Simulation summary

(111) Ag2C3S3 surface (P-1) | the study of adsorption in HSE06 (starting from r²SCAN's structures) | energy of adsorption of CO from the Heyd–Scuseria–Ernzerhof (HSE06) functional -0.43 eV
(110) ZnSnAsP surface (I212121), slab: large | the study of adsorption in HSE06 (starting from r²SCAN's structures) | energy of adsorption of CO from the Heyd–Scuseria–Ernzerhof (HSE06) functional -0.81 eV
(010) SrYCuTe3 surface (Cmcm) | the study of adsorption in HSE06 (starting from r²SCAN's structures) | energy of adsorption of CO from the Heyd–Scuseria–Ernzerhof (HSE06) functional -0.29 eV
(10-14) Sb4Te2S surface (R-3m) | the study of adsorption in HSE06 (starting from r²SCAN+rVV10's structures) | energy of adsorption of CO from the Heyd–Scuseria–Ernzerhof (HSE06) functional 0.01 eV
zirconium(III) chloride (ZrCl3) (C2/m), (001) slab | the study of adsorption in HSE06 (starting from r²SCAN+rVV10's structures) | energy of adsorption of CO from the Heyd–Scuseria–Ernzerhof (HSE06) functional 0.02 eV
(001) SmMoO4Cl surface (C2/m) | the study of adsorption in HSE06 (starting from r²SCAN's structures) | energy of adsorption of CO from the Heyd–Scuseria–Ernzerhof (HSE06) functional -0.34 eV
(0001) Hf2ZrC2 surface (R-3m) | the study of adsorption in HSE06 (starting from r²SCAN's structures) | energy of adsorption of CO from the Heyd–Scuseria–Ernzerhof (HSE06) functional -2.751 eV
CaSb10O10S6 (C2/c), (001) surface | the study of adsorption in HSE06 (starting from r²SCAN's structures) | energy of adsorption of CO from the Heyd–Scuseria–Ernzerhof (HSE06) functional -0.10 eV
(100) Zn3BeTe4 surface (P-43m) | the study of adsorption in HSE06 (starting from r²SCAN+rVV10's structures) | energy of adsorption of CO from the Heyd–Scuseria–Ernzerhof (HSE06) functional -0.11 eV
(10-10) Mg3Si2Se6 surface (P-31c), slab: large | the study of adsorption in HSE06 (starting from r²SCAN+rVV10's structures) | energy of adsorption of CO from the Heyd–Scuseria–Ernzerhof (HSE06) functional -0.32 eV
(101) Ba2MnGe2O7 surface (P-421m) | the study of adsorption in HSE06 (starting from r²SCAN's structures) | energy of adsorption of CO from the Heyd–Scuseria–Ernzerhof (HSE06) functional -0.33 eV | energy of adsorption of H2O from the Heyd–Scuseria–Ernzerhof (HSE06) functional -0.98 eV | HSE06 adsorption energy difference (CO minus H2O) 0.64 eV
layered perovskite Sr2MoO4 (I4/mmm), (001) surface, slab: large | the study of adsorption in HSE06 (starting from r²SCAN's structures) | energy of adsorption of CO from the Heyd–Scuseria–Ernzerhof (HSE06) functional -1.05 eV